DFT results

Au5Sn in R32 | DFT (LDA) | density of states N(E) averaged over approximately EF ± 0.2 eV: 0.286 states/eV per atom
MoP2 in Cmc2_1 | DFT-r2SCAN | density of states N(E) averaged over approximately EF ± 0.2 eV: 0.159 states/eV per atom
Ni2Cu2Zn in R-3m | DFT-HSE06 | density of states N(E) averaged over approximately EF ± 0.2 eV: 0.366 states/eV per atom | spin polarization ratio near the Fermi energy: -43.02 % | largest on-site spin moment: 0.956 Bohr magnetons
PbGeTe6 in P4/mmm, +2.4% biaxial strain in the (110) plane | DFT-HSE06 | density of states N(E) averaged over approximately EF ± 0.2 eV: 0.319 states/eV per atom
BaNdMn2O5 in P4/mmm | PBEsol+SOC | density of states N(E) averaged over approximately EF ± 0.2 eV: 0.670 states/eV per atom | largest on-site spin moment: 3.474 Bohr magnetons | maximum absolute site-resolved orbital moment m_orb: 1.599 Bohr magnetons
VS in I4_1md | M11-L | density of states N(E) averaged over approximately EF ± 0.2 eV: 0.916 states/eV per atom | average vF: 2.422 10⁵ m/s
Y2Rh2Co in Immm, at 15 GPa | DFT-PBEsol | density of states N(E) averaged over approximately EF ± 0.2 eV: 0.968 states/eV per atom | spin polarization ratio near the Fermi energy: -46.39 % | largest on-site spin moment: 0.878 Bohr magnetons
Sc4Ag2AuAl in R-3m | DFT-PBEsol | density of states N(E) averaged over approximately EF ± 0.2 eV: 0.835 states/eV per atom | Hill-averaged shear modulus GH: 35.55 GPa | Young's modulus E in the Hill approximation: 94.86 GPa | elastic stiffness coefficient c11: 156.6 GPa | elastic stiffness coefficient c12: 73.66 GPa | elastic stiffness coefficient c13: 55.64 GPa
Ni3AlSi2 in P4/mmm, at 2.5 GPa | DFT-r2SCAN | density of states N(E) averaged over approximately EF ± 0.2 eV: 0.230 states/eV per atom
NbRuCo4 in F-43m | DFT-PBEsol | density of states N(E) averaged over approximately EF ± 0.2 eV: 1.361 states/eV per atom | spin polarization ratio near the Fermi energy: -40.64 % | Hill-averaged shear modulus GH: 108.4 GPa | Young's modulus E in the Hill approximation: 282.6 GPa | elastic stiffness coefficient c11: 373.5 GPa | elastic stiffness coefficient c12: 172.8 GPa
CrRh in Pmma | LAK | density of states N(E) averaged over approximately EF ± 0.2 eV: 1.040 states/eV per atom | average vF: 3.523 10⁵ m/s
RaN2 in C2/c | TPSS | density of states N(E) averaged over approximately EF ± 0.2 eV: 0.578 states/eV per atom
MgRuGa in Cmcm | DFT-PBEsol | density of states N(E) averaged over approximately EF ± 0.2 eV: 0.464 states/eV per atom
Rh5Al3 in Cmmm | DFT-HSE06 | density of states N(E) averaged over approximately EF ± 0.2 eV: 0.277 states/eV per atom
KRhF6 in R-3 | TM | density of states N(E) averaged over approximately EF ± 0.2 eV: 0.581 states/eV per atom | spin polarization ratio near the Fermi energy: -99.95 % | largest on-site spin moment: 1.174 Bohr magnetons
Ga3N2As in I-4m2 | DFT-PBEsol | density of states N(E) averaged over approximately EF ± 0.2 eV: 0.104 states/eV per atom | Hill-averaged shear modulus GH: 57.16 GPa | Young's modulus E in the Hill approximation: 149.2 GPa | elastic stiffness coefficient c11: 202.7 GPa | elastic stiffness coefficient c12: 88.08 GPa | elastic stiffness coefficient c13: 102.6 GPa
UCoGa5 in P4/mmm | MS-B86bl | density of states N(E) averaged over approximately EF ± 0.2 eV: 0.622 states/eV per atom
MoReIrGe in F-43m, in the MoMnIrGe lattice | rev-vdW-DF2 | density of states N(E) averaged over approximately EF ± 0.2 eV: 0.983 states/eV per atom | average vF: 2.899 10⁵ m/s
HfNbSeTe3 in Pm | optB86b-vdW | density of states N(E) averaged over approximately EF ± 0.2 eV: 0.538 states/eV per atom
ordered In0.6Al0.4P in R-3m | vdW-DF3-opt1 | density of states N(E) averaged over approximately EF ± 0.2 eV: 0.475 states/eV per atom
Ca2MgHg4Ga3 in P-4m2, in the Ca2MgAu4Ga3 lattice | DFT-r2SCAN | density of states N(E) averaged over approximately EF ± 0.2 eV: 0.369 states/eV per atom
MgPt2Al in P4/mmm, +0.5% uniaxial strain along [001] | DFT-r2SCAN | density of states N(E) averaged over approximately EF ± 0.2 eV: 0.260 states/eV per atom | average vF: 7.984 10⁵ m/s | total energy per atom referenced to zero strain: 0.136 meV atom⁻¹ | σ (uniaxial, tension positive): 0.707 GPa
Zr2Si in I4/mcm | LAK | density of states N(E) averaged over approximately EF ± 0.2 eV: 0.431 states/eV per atom
NbTe in P6_3/mmc | DFT-r2SCAN | density of states N(E) averaged over approximately EF ± 0.2 eV: 0.435 states/eV per atom | average vF: 4.176 10⁵ m/s